Computed values

Formula, Space group, Theory, Result
SrCaMgSbAs, "Cmc2_1, orthorhombic", r2SCAN+rVV10 shifted to the HSE06 gap, index of refraction along a at a wavelength of 589 nm 3.46; refractive index nb at 589 nm 3.43; refractive index n in the crystallographic c direction at λ = 589 nm 3.33
Pd8GeAs2, "C2/m, monoclinic", r²SCAN, n(Pd 4d) per atom summed over filled states 9.3; Pd 4d-band center vs. EF (occupied states) -3.06 eV; n(Ge 4s) per atom summed over filled states 1.4; Ge 4s-band center vs. EF (occupied states) -9.64 eV; n(Ge 4p) per atom summed over filled states 2.7; Ge 4p-band center vs. EF (occupied states) -4.16 eV
Hf2Ru3Si4, "C2/c, monoclinic", r²SCAN, DOS at the Fermi level (SOC included) 0.34 per eV per atom; cohesive energy per atom with spin-orbit coupling (SOC) 6.31 eV/atom
Cr5B6, "Cmmm, orthorhombic", r²SCAN, cell volume per atom 8.1 Å³ per atom
Mg2CrPd5, Pbam, r²SCAN, cell volume per atom 15.2 Å³ per atom
Ba6Sn2OS, "Fm-3m, cubic", r2SCAN+rVV10, heat of formation -1.47 eV/atom
TlSrVO4, "P2_12_12_1, orthorhombic", r²SCAN, electric field gradient Vzz at V 2.50 ×10²¹ V/m²; asymmetry parameter of the electric field gradient at V 0.70; V quadrupolar coupling constant CQ (absolute value) 3.14 MHz; highest V NQR frequency 0.638 MHz
HfZr5Ti2, "Immm, orthorhombic", r²SCAN, N(EF) 1.07 per eV per atom
SrMgAg4Al2, "R-3m, rhombohedral", r²SCAN, heat of formation -0.17 eV/atom
Ni7Sb3, "C2/m, monoclinic", r²SCAN, "absorption cross section per particle volume (C_abs/V) for a small sphere immersed in water, 400 to 700 nm 19 μm²/μm³; absorption cross section per particle volume (C_abs/V) for a small sphere immersed in water, 700 to 1350 nm 4.7 μm²/μm³"
CuAu4Sn, "Pmmm, orthorhombic", r²SCAN, heat of formation 0.02 eV/atom
KZnSb, "P-6m2, hexagonal", r2SCAN+rVV10 shifted to the HSE06 gap, calculated absorption onset energy minus bandgap 0.18 eV; absorption threshold for vertical transitions at α = 10 μm⁻¹ 1.72 eV; ideal PCE at 0.5 μm absorber thickness (direct transitions only) 27.7 %
MgPd7Si2, "I4/mmm, tetragonal", r²SCAN, ρλ along the worst axis 20.3 ×10⁻¹⁶ Ω m²
KBrO2F2, Cmcm, r²SCAN, electron DOS mass mde 20 mₑ; effective conduction band density of states (300 K) 2.3e+21 cm^-3; energy difference between the first and second conduction bands 0.00 eV; mh* 5.0 mₑ; valence-band density-of-states effective mass 10 mₑ; effective density of states in the valence band at room temperature 8.1e+20 cm^-3
Hf6PtZn5, "Immm, orthorhombic", r²SCAN, "absorption cross section per particle volume (C_abs/V) for a small sphere immersed in water, 400 to 700 nm 15 μm²/μm³; absorption cross section per particle volume (C_abs/V) for a small sphere immersed in water, 700 to 1350 nm 4.5 μm²/μm³"
LaYNi4Sn2, "P-6m2, hexagonal", r²SCAN, electric field gradient Vzz at La -9.14 ×10²¹ V/m²; asymmetry parameter of the electric field gradient at La 0.00; La quadrupolar coupling constant CQ (absolute value) 45.5 MHz; highest La NQR frequency 9.76 MHz; electric field gradient Vzz at Y -4.68 ×10²¹ V/m²; asymmetry parameter of the electric field gradient at Y 0.00